A neutral Sn-on-In antisite defect in SnInAg5Sb (space group Pmm2) (32-atom supercell, elemental reference states) was studied in PET-MAD-S 1.6 (machine-learned potential), where its E_f equals 0.32 eV.
Within PBEsol, the (11-20) surface of GaAl4P3Sb2 (space group R3m) (4.1 Å film) is found to have an electron affinity of 3.85 eV.
the (110) MoWGe2Si2 surface (space group P4mm) (9.3 Å thick film) was studied in PBE, where its calculated band gap E_g equals 0.00 eV.
N incorporated on the O sublattice (3-fold site) in TiZr2HfO8 (space group P-42m) (12.5% N doping) was studied in PBE, where its total spin moment m_s of the cell equals 1 μB and its maximum spin magnetic moment on a single atom equals 0.509 μB.
Within revPBE, the (110) surface plane of osbornite (titanium nitride) (8.9 Å thick film) is found to have a vacuum work function of 2.88 eV. In experiments on TiN (Fm-3m), the work function is 4.7 eV.
the (010) PdLi2O2 surface (space group Immm) (7.6 Å thick film) was studied in AM05, where its electron affinity equals 3.34 eV.
the (010) GaAl2As3 surface (space group Imm2) (12.2 Å thick film) was studied in PBEsol, where its calculated min. direct gap equals 1.520 eV.
the (110) B2 MnV surface (6.1 Å thick film) was studied in PBEsol (remark: doubtful), where its vacuum work function equals 4.86 eV.